First-principles data

HSE06 predicts that Ga2SeS4 [I4/m] has a ΔEf of -0.45 eV atom⁻¹.

PBEsol gives Pt2NiCu2Al7 [Cm] a ΔEf of -0.45 eV atom⁻¹.

LDA predicts that Ta4AlSi [I422] (remark: doubtful: it includes the strain energy of another functional's geometry) has a ΔEf of -0.36 eV atom⁻¹.

HSE06 predicts that ordered Sc2AgZn0.5Cd0.5 [C2/m] (remark: doubtful: it includes the strain energy of another functional's geometry) has a ΔEf of -0.32 eV atom⁻¹.

SCAN gives In2SbBi [I-42d] (remark: doubtful: it includes the strain energy of another functional's geometry) a ΔEf of -0.13 eV atom⁻¹.

LDA gives Nb2Ti3C5 [C2/m] (remark: doubtful: it includes the strain energy of another functional's geometry) a ΔEf of -0.83 eV atom⁻¹.

HSE06 gives Ba2V2O7 [C2/m] a ΔEf of -2.87 eV atom⁻¹.

OFR2 predicts that Ta2RuAl3 [P63/mmc] (remark: doubtful: it includes the strain energy of another functional's geometry) has a ΔEf of -0.45 eV atom⁻¹.

r²SCAN+rVV10+SOC predicts that HfRuPtSi2 [I-4m2] (remark: doubtful: it includes the strain energy of another functional's geometry) has a ΔEf of -0.82 eV atom⁻¹.

PET-MAD-S 1.6 (machine-learned potential) gives ordered Ba0.25Sr0.75Si2 [P-3m1] a ΔEf of -0.41 eV atom⁻¹.

PBEsol predicts that Ag5Te2Se [C2/c] has a ΔEf of 0.04 eV atom⁻¹.

MACE-MPA-0+D3(BJ) (machine-learned potential) predicts that K2HgTe2 [C2/m] has a ΔEf of -0.69 eV atom⁻¹.

PET-MAD-S 1.6+D3(BJ) (machine-learned potential) gives Ga2Se5 [C2/m] a ΔEf of -0.47 eV atom⁻¹.

As measured, Zn3N2 (Ia-3) has a formation enthalpy of -22.2 kJ/mol, or -0.046 eV/atom (cubic D5_3 type, 298 K). MACE-MPA-0 (machine-learned potential) predicts that Zn3N2 [Ia-3] has a ΔEf of 0.08 eV atom⁻¹.

PET-OMat-S (machine-learned potential) gives K2Li4LuScSb4 [C2/m] a ΔEf of -0.70 eV atom⁻¹.

HSE06 gives Mg2GaAl2 [P2/m] (remark: doubtful: it includes the strain energy of another functional's geometry) a ΔEf of -0.02 eV atom⁻¹.

vdW-DF2 gives ordered WMo2Al0.5Ga0.5 [Pmmm] a ΔEf of -0.07 eV atom⁻¹.

vdW-DF gives Sr2AuCu [P21/m] a ΔEf of -0.60 eV atom⁻¹.

r²SCAN+rVV10 gives TaV2Rh3Ni6 [C2/m] a ΔEf of -0.33 eV atom⁻¹.

LDA gives Sc2In2S [R-3m] (remark: doubtful: it includes the strain energy of another functional's geometry) a ΔEf of -1.06 eV atom⁻¹.

PET-OMAD-S (machine-learned potential) gives Sc4HfRu [P4/mmm] a ΔEf of -0.20 eV atom⁻¹.

SevenNet-l3i5 (machine-learned potential) predicts that La3BiSe2 [P-3m1] has a ΔEf of -1.70 eV atom⁻¹.

optB86b-vdW predicts that a two-dimensional (2D) nanosheet of Cu2VS4 [P-42m] (1-layer-thick film) (remark: doubtful: it includes the strain energy of another functional's geometry) has a ΔEf of -0.50 eV atom⁻¹.

r2SCAN predicts that Pt2OCl2 [I41/amd] (remark: doubtful) has a ΔEf of -0.44 eV atom⁻¹.

PBEsol predicts that Mg2CdZn2Se5 [I-4m2] has a ΔEf of -0.85 eV atom⁻¹.

MACE-MPA-0 (machine-learned potential) gives SrAg2SeTe [P3m1] a ΔEf of -0.83 eV atom⁻¹.

r²SCAN+SOC gives GaAl4As2Sb3 [I-4m2] (remark: doubtful: it includes the strain energy of another functional's geometry) a ΔEf of -0.34 eV atom⁻¹.

r2SCAN gives RuAsS [P21] a ΔEf of -0.61 eV atom⁻¹.

r²SCAN+D3(BJ)-ATM predicts that ordered In0.2Al0.8P [Cm] has a ΔEf of -0.65 eV atom⁻¹.

r2SCAN predicts that V4Cr5 [I4/mmm] has a ΔEf of 0.09 eV atom⁻¹.

r²SCAN-L gives Cs2TlVSe4 [I-42m] (remark: doubtful: it includes the strain energy of another functional's geometry) a ΔEf of -1.04 eV atom⁻¹.

PET-OMAD-S (machine-learned potential) gives AuSn5Sb4 [I4/mmm] a ΔEf of -0.02 eV atom⁻¹.